CaV2Se4 (C2/m)
functional: GGA-PBEsol
remark: doubtful: the gap is so narrow that the bands may be inverted
harmonic mean of the directional hole effective masses: 1.790 m_0

CdTe (P4_2/mnm), [001], [110] shear strain component = +1.12%
functional: GLLB-SC
harmonic mean of the directional hole effective masses: 0.252 m_0
experiment: unstrained CdTe (zincblende, F-43m): hole mass 0.66 m_e (77 K)

NaLiZnTe2 (P3m1)
functional: GLLB-SC
harmonic mean of the directional hole effective masses: 0.446 m_0

Mn3WO6 (R-3), [11-20] axis strained uniaxially by -1%
functional: rSCAN
remark: not the ground state; doubtful
harmonic mean of the directional hole effective masses: 2.233 m_0

ordered Hg0.25Zn0.75S (R3m)
functional: GGA-PBEsol
harmonic mean of the directional hole effective masses: 0.371 m_0
Voigt–Reuss–Hill shear modulus: 27.76 GPa
E_Hill: 73.83 GPa
c11: 112.0 GPa
c12: 50.35 GPa

K2CaSnO4 (P2/m)
functional: GGA-PBEsol
remark: doubtful
harmonic mean of the directional hole effective masses: 1.239 m_0

NaLi2AcSb2 (P-3m1)
functional: mBEEF
harmonic mean of the directional hole effective masses: 0.305 m_0

Na2ZnSiTe4 (I-4), at 2 GPa
functional: r²SCAN
harmonic mean of the directional hole effective masses: 0.424 m_0
c11: 61.13 GPa
c12: 30.63 GPa
c13: 27.52 GPa
c33: 26.04 GPa

BaPbHgO2I2 (Cm)
functional: r²SCAN
harmonic mean of the directional hole effective masses: 1.320 m_0
Voigt–Reuss–Hill shear modulus: 13.92 GPa
E_Hill: 36.04 GPa
νH: 0.295
longitudinal sound speed in the polycrystalline material: 2.614 km s⁻¹

Sc6S2Se2Te5 (C2/m)
functional: r²SCAN+D3(BJ)
harmonic mean of the directional hole effective masses: 0.322 m_0

CaSbAsO6 (P-31m)
functional: AM05
remark: doubtful
harmonic mean of the directional hole effective masses: 4.093 m_0

RbMnSb (P4/nmm)
functional: GGA-PBEsol
remark: doubtful
harmonic mean of the directional hole effective masses: 0.729 m_0